reduced-density amorphous InGaZnO4 (ρ = 5.53 g cm⁻³), O atom (bonded to 2 In and 1 Ga at 1.91 to 2.06 Å), non-defective cell, melt-quench realization 2 by HSE06 on r2SCAN geometries (remark: such values missed their lab check; a learned potential made the glass) => ¹⁷O quadrupolar coupling constant C_Q 5.66 MHz